At the r²SCAN, with faces that a learned potential relaxed and DFT didn't level, Li9Nb14S28 in P-1, No. 2 shows a formation energy of a 5 nm particle, from slabs that a learned potential relaxed and DFT didn't of -1.300 eV per atom.